Compound & Space group & Case & Theory & Remark & Result \\
\hline
Ca$_{2}$Pd$_{4}$SnSi$_{3}$ & No. 115 & arsenic atom occupying a tin lattice site, sublattice concentration 1/4 & DFT-PBEsol & - & N(E) within ~0.4 eV of E$_{F}$ 0.481 states/eV per atom \\
Zr$_{4}$ZnGa & No. 97 & neutral zirconium interstitial, 24-atom supercell & r²SCAN-L & - & N(E) within ~0.4 eV of E$_{F}$ 0.865 states/eV per atom \\
Sc$_{3}$Rh$_{2}$Ag & No. 123 & neutral silver monovacancy, 24-atom supercell & BLYP & - & N(E) within ~0.4 eV of E$_{F}$ 0.738 states/eV per atom \\
Nb$_{16}$CuRh$_{15}$ & No. 139 & - & HISS & - & N(E) within ~0.4 eV of E$_{F}$ 0.670 states/eV per atom \\
MoCrPt$_{14}$ & No. 123 & neutral antisite chromium on the platinum sublattice (site 3 of 5), 32-atom supercell & DFT-r2SCAN & - & N(E) within ~0.4 eV of E$_{F}$ 1.028 states/eV per atom; DOS spin polarization near E$_{F}$ 20.45 %; net magnetic moment of the simulation cell (spin only) 6.968 Bohr magnetons; maximum spin magnetic moment on a single atom 3.145 Bohr magnetons \\
La3HfSb5 & P63/mcm & neutral Sb-on-Hf antisite, 36-atom cell & DFT-PBEsol & - & N(E) within ~0.4 eV of E$_{F}$ 0.342 states/eV per atom \\
Y3IrPd2Al3 & P31m & - & DFT-PBEsol & - & N(E) within ~0.4 eV of E$_{F}$ 0.702 states/eV per atom \\
HfZrTaSe$_{6}$ & No. 8 & - & r²SCAN+D3(BJ) & - & N(E) within ~0.4 eV of E$_{F}$ 0.338 states/eV per atom \\
Sr6Ga5N & R-3c & - & HISS & - & N(E) within ~0.4 eV of E$_{F}$ 0.376 states/eV per atom \\
Pd$_{8}$Au$_{2}$Te & No. 12 & - & BLYP & - & N(E) within ~0.4 eV of E$_{F}$ 0.848 states/eV per atom \\
BaGa$_{3}$Al$_{4}$ & No. 123 & - & DFT-PBEsol & - & N(E) within ~0.4 eV of E$_{F}$ 0.239 states/eV per atom \\
RuRh$_{2}$Al$_{3}$ & No. 123 & neutral antisite ruthenium on the aluminum sublattice (14-fold site), 24-atom supercell & DFT-r2SCAN & - & N(E) within ~0.4 eV of E$_{F}$ 0.405 states/eV per atom \\
Hf3ZrC4 & Pm-3m & neutral Zr-on-Hf antisite, 64-atom cell & DFT-HSE06 & doubtful: the k-mesh, or the interpolation on it, may be too coarse & N(E) within ~0.4 eV of E$_{F}$ 0.085 states/eV per atom \\
Ir$_{3}$Cu & No. 123 & neutral antisite copper on the iridium sublattice (next to 12 Ir), 32-atom supercell & DFT (LDA) & - & N(E) within ~0.4 eV of E$_{F}$ 0.889 states/eV per atom \\
U$_{2}$Co$_{2}$Sn & No. 127 & - & rVV10 & - & N(E) within ~0.4 eV of E$_{F}$ 1.965 states/eV per atom; DOS spin polarization near E$_{F}$ 51.06 %; maximum spin magnetic moment on a single atom 1.003 Bohr magnetons \\
MgSc$_{3}$Ni$_{2}$ & No. 123 & calcium atom occupying a magnesium lattice site, with 25% calcium & DFT-r2SCAN & - & N(E) within ~0.4 eV of E$_{F}$ 0.744 states/eV per atom \\